Calculated properties

Crystal & Space group & Case & Theory & Remark & Result \\
\hline
Au2Ag & Pnma & neutral Au-on-Ag antisite, 24-atom cell & HISS & - & D(E) averaged from about 0.4 eV below to about 0.4 eV above EF 0.206 states/eV per atom \\
triclinic NbS4Te2W2 & P1 & neutral missing tellurium atom (site 2 of 2), cell size N_atoms = 36 & OFR2 & - & D(E) averaged from about 0.4 eV below to about 0.4 eV above EF 0.391 states/eV per atom \\
hexagonal RhSnZr & P-62c & bismuth replacing tin, substituted fraction x = 1/12 & r²SCAN+SOC & - & D(E) averaged from about 0.4 eV below to about 0.4 eV above EF 0.357 states/eV per atom \\
tetragonal Fe2GeMn4Si & P-4m2 & neutral germanium on the manganese site (site 1 of 3), cell size N_atoms = 32 & GGA-PBEsol & doubtful & D(E) averaged from about 0.4 eV below to about 0.4 eV above EF 0.681 states/eV per atom; spin polarization ratio near the Fermi energy 52.52 %; total spin moment per cell 13.39 Bohr magnetons; maximum spin magnetic moment on a single atom 2.323 Bohr magnetons \\
tetragonal CuIr2Ti & P4/mmm & palladium replacing copper, substituted fraction x = 1/8 & BEEF-vdW & - & D(E) averaged from about 0.4 eV below to about 0.4 eV above EF 0.773 states/eV per atom \\
ZrIr2Pd & P4/mmm & Sc substituting for Zr, 1 in 8 & GGA-PBEsol & - & D(E) averaged from about 0.4 eV below to about 0.4 eV above EF 0.685 states/eV per atom \\
YInAl2 & P4/mmm & - & DFT-LDA & - & D(E) averaged from about 0.4 eV below to about 0.4 eV above EF 0.377 states/eV per atom \\
Mo3ReS6Te2 & Pmm2 & neutral Te-on-S antisite (site 3 of 3), 24-atom cell & rVV10 & - & D(E) averaged from about 0.4 eV below to about 0.4 eV above EF 0.261 states/eV per atom \\
monoclinic AlAsGa2N2 & Pm & neutral missing nitrogen atom (site 1 of 4), cell size N_atoms = 24 & HSE & - & D(E) averaged from about 0.4 eV below to about 0.4 eV above EF 0.143 states/eV per atom \\
rhombohedral As4PSe3Y8 & R-3m & neutral arsenic on the selenium site, cell size N_atoms = 32 & HSE & - & D(E) averaged from about 0.4 eV below to about 0.4 eV above EF 0.226 states/eV per atom \\
rhombohedral CoFe6 & R-3m & neutral missing iron atom (next to 3 Co and 5 Fe), cell size N_atoms = 28 & GGA-PBEsol & - & D(E) averaged from about 0.4 eV below to about 0.4 eV above EF 0.954 states/eV per atom; spin polarization ratio near the Fermi energy 13.48 %; total spin moment per cell 59.42 Bohr magnetons; maximum spin magnetic moment on a single atom 2.468 Bohr magnetons \\
YPtSn & P31m & Ta substituting for Y, 1 in 9 & GGA-PBEsol & - & D(E) averaged from about 0.4 eV below to about 0.4 eV above EF 0.341 states/eV per atom \\